First-principles data

At the optB86b-vdW level, PbHgF4 (Fddd) shows a calculated smallest direct band-gap energy Eg,dir of 2.70 eV.